Relaxed structures from a DFT study of gaseous Fe(NO)2; name: dinitrosyliron

They can include metastable forms and fragments. An ion may have rearranged or come apart. Learned potentials proposed many of the starting structures.

The anion of Fe(NO)2 (1 Fe, 2 N and 2 O atoms, charge -1, doublet), relaxed in ωB97X-D3(BJ):
5
pbc="F F F"
Fe 0 0 0
N -0.27 -1.416 1.006
O -0.459 -2.39 1.696
N 0.27 1.416 -1.006
O 0.459 2.39 -1.696
